crystal & symmetry & method & result \\
\hline
TlY(CO$_3$)$_2$ & C2/c, #15 & r2SCAN shifted to the HSE06 gap with spin–orbit coupling & n(589 nm) at 20° from c 1.76; n$_b$(589 nm) 1.85; index of refraction at 41° to the a-axis for a wavelength of 589 nm 1.90 \\
BiCl$_3$ & Pnma, #62 & r2SCAN+rVV10 shifted to the HSE06 gap & refractive index n along [100] at λ = 589 nm 2.29; n$_b$(589 nm) 2.32; refractive index for 589 nm light polarised parallel to the c-axis 2.24 \\